* Pb2SSe (R-3m), neutral sulfur antisite on the lead site, 28 atoms per supercell: PBE average nearest-neighbor outward relaxation at the defect site 0.008 Å, maximum displacement of a host atom from its unrelaxed position 0.446 Å
* wurtzite InN (P63mc), neutral N vacancy, 36-atom cell: PBEsol average nearest-neighbor outward relaxation at the defect site -0.052 Å, maximum displacement of a host atom from its unrelaxed position 0.064 Å
* Hf2CN (R-3m), neutral carbon vacancy, 28 atoms per supercell: r2SCAN average nearest-neighbor outward relaxation at the defect site 0.083 Å, maximum displacement of a host atom from its unrelaxed position 0.086 Å
* SrCu2Sb2 (P4/nmm), neutral Cu-on-Sb antisite (4-fold site), 30-atom cell: PBEsol average nearest-neighbor outward relaxation at the defect site -0.048 Å, maximum displacement of a host atom from its unrelaxed position 0.252 Å
* YCeAg2Se4 (C2/m), neutral cerium vacancy, 32 atoms per supercell: PBEsol average nearest-neighbor outward relaxation at the defect site -0.122 Å, maximum displacement of a host atom from its unrelaxed position 1.004 Å
* In2AuSb2 (P-1), neutral gold antisite on the indium site, 30 atoms per supercell: PBEsol average nearest-neighbor outward relaxation at the defect site -0.087 Å, maximum displacement of a host atom from its unrelaxed position 0.392 Å
* Zr4HfSe10 (R-3m), neutral selenium vacancy (site 2 of 5), 45 atoms per supercell: PBEsol average nearest-neighbor outward relaxation at the defect site 0.015 Å, maximum displacement of a host atom from its unrelaxed position 0.435 Å
* PtBaP (P213), neutral barium vacancy, 24 atoms per supercell: LDA average nearest-neighbor outward relaxation at the defect site -0.022 Å, maximum displacement of a host atom from its unrelaxed position 0.167 Å